Calculated properties

Within LDA, K2ZnSiTe4 (space group I-42m) is found to have a calculated band gap of 0.7 eV.
Within HSE06, rhombohedral Cd3ZnSe4 (space group R3m) (at the lattice parameters of Cd3ZnS4) is found to have a calculated band gap of 1.9 eV.
Cs2HfCl6 (space group Fm-3m) was studied in HISS, where its lowest Γ-point phonon frequency excluding acoustic modes (imaginary reported as negative) equals 37.69 cm^-1.
Within MACE-MPA-0 (machine-learned potential), tetragonal Fe7Ga (space group I4/mmm) (-1.5% (110) biaxial strain) (remark: without LO-TO splitting) is found to have an ω_max(Γ) of 259 cm^-1.